DFT results

[HSE] Co3Ag2Cu2 in I4mm (remark: doubtful: it includes the strain energy of another functional's geometry): energy of formation = 0.16 eV/atom
[MACE-MPA-0 (machine-learned potential)] tetragonal PdIn2 in I4/mcm, no. 140: energy of formation = -0.40 eV/atom
[MACE-MPA-0+D3(BJ) (machine-learned potential)] triclinic In3Ga3P2Sb3As in P1, no. 1: energy of formation = -0.14 eV/atom
[SevenNet-0 (machine-learned potential)] V2MoCr in P4/mmm: energy of formation = -0.14 eV/atom
[WC] cubic RuFeRhGa in F-43m, no. 216 (remark: doubtful: it includes the strain energy of another functional's geometry): energy of formation = -0.27 eV/atom
[MACE-MPA-0+D3(BJ) (machine-learned potential)] monoclinic CuAg3Hg2Si2Se4Te4 in C2, no. 5: energy of formation = -0.13 eV/atom
[GGA-PBEsol] trigonal Ba3La6CoCu2 in P-31m, no. 162: energy of formation = 0.07 eV/atom
[TPSS] monoclinic strontium tellurate in P2/c, no. 13 (remark: doubtful: it includes the strain energy of another functional's geometry): energy of formation = -1.77 eV/atom
[WC] triclinic Au3Ag2In2 in P-1, no. 2 (remark: doubtful: it includes the strain energy of another functional's geometry): energy of formation = -0.11 eV/atom
[SCAN+rVV10] Hf2NbTe2 in I4/mmm, sheet, 1 layer (remark: doubtful: it includes the strain energy of another functional's geometry): energy of formation = -0.56 eV/atom
[PET-OMAD-S (machine-learned potential)] rhombohedral Pd3AuSb8 in R-3, no. 148: energy of formation = -0.31 eV/atom
[r²SCAN] Ga3AlSeTe5 in Cm: energy of formation = -0.48 eV/atom
[HSE] hexagonal Sr2PdCuAs2 in P-6m2, no. 187 (remark: doubtful: it includes the strain energy of another functional's geometry): energy of formation = -1.03 eV/atom
[TM] MgTi5Ni6 in Immm (remark: doubtful: it includes the strain energy of another functional's geometry): energy of formation = -0.31 eV/atom
[r²SCAN] rhombohedral Pt4BiSb3As4 in R3, no. 146: energy of formation = -0.51 eV/atom
[r2SCAN+SOC] hexagonal BaPd2Ga in P63/mmc, no. 194 (remark: doubtful: it includes the strain energy of another functional's geometry): energy of formation = -0.71 eV/atom
[LDA] cubic LaAgInGa in F-43m, no. 216 (remark: doubtful: it includes the strain energy of another functional's geometry): energy of formation = -0.40 eV/atom
[SevenNet-l3i5 (machine-learned potential)] monoclinic Au3O4 in P21/c, no. 14: energy of formation = -0.03 eV/atom
[r2SCAN+D3(BJ)+SOC] Sr4Ca6PdIr3 in P1 (remark: doubtful: it includes the strain energy of another functional's geometry): energy of formation = -0.26 eV/atom
[HSE] NaLiInGaS4 in I-4: energy of formation = -1.04 eV/atom
[r2SCAN-L] monoclinic HfTiSe2Te2 in Cm, no. 8 (remark: doubtful: it includes the strain energy of another functional's geometry): energy of formation = -1.10 eV/atom
[GGA-PBEsol] monoclinic In2AlAs3 in C2, no. 5: energy of formation = -0.27 eV/atom
[HSE] HfCuZn in P-6m2 (remark: doubtful: it includes the strain energy of another functional's geometry): energy of formation = -0.12 eV/atom
[MACE-MPA-0 (machine-learned potential)] orthorhombic BaAgCuSe2 in Cmme, no. 67: energy of formation = -0.85 eV/atom
[HSE] GaSiGe2C3N in Pm: energy of formation = 0.00 eV/atom
[GGA-PBEsol] cubic Mg6SnO8 in Fm-3m, no. 225: energy of formation = -2.56 eV/atom
[rMS-RPBEl] tetragonal Cu2AgInTiSe4 in P-42m, no. 111: energy of formation = -0.40 eV/atom
[LAK] orthorhombic scandium sesquitelluride in Fddd, no. 70 (remark: doubtful: it includes the strain energy of another functional's geometry): energy of formation = -1.27 eV/atom
[PET-OMat-S (machine-learned potential)] orthorhombic Ti2NbPt3 in Imma, no. 74: energy of formation = -0.82 eV/atom
[MS-B86bl] orthorhombic Cs8AgAuBr6 in Immm, no. 71 (remark: doubtful: it includes the strain energy of another functional's geometry): energy of formation = -1.39 eV/atom
[r²SCAN] GaAl2B2As5 in R3m: energy of formation = -0.18 eV/atom
[r2SCAN+rVV10] rhombohedral Sc4IrNi2Cu in R-3m, no. 166: energy of formation = -0.61 eV/atom